Computed values

With RPBE ΔSCF on r2SCAN+rVV10 geometries, we obtain for a surface Ta atom (bonded to 5 N, and to I of the adsorbate; 0.6 Å below the adsorbate-free surface's top heavy atom; one of 2 alike) beside reacted HI (split into I (on Ta) and H (on Ta)) on uncovered, distorted (100) face of TaN in its cubic phase (adsorption density 0.65 nm⁻²) (remark: its lab check passed, but had no case like this; the thin slab distorts; the surface is metastable, as it has a lower form; the slab is probably too thin, so it may be 0.4 eV off; its calibration, in a metal, may not carry over; other products may be lower) a Ta 4f7/2 binding energy (referenced to the Fermi level, calibrated to one measured line) of 23.67 eV.
Calculations on a surface Ta atom (bonded to 10 Ta, and to W and 2 Cl of the adsorbate; level with the adsorbate-free surface's top heavy atom; one of 4 alike) beside the adsorbed product of the step WCl5 → WCl4* + Cl* on pristine Ta(110) (adsorption density 0.81 nm⁻²) with PBEsol ΔSCF on r2SCAN+rVV10 geometries (remark: its lab check passed, but had no case like this; the product may have lower forms) yield a Ta 4f7/2 binding energy (referenced to the Fermi level, calibrated to one measured line) of 22.07 eV and a ΔBE(Ta 4f7/2) vs. the substrate peak of 0.51 eV.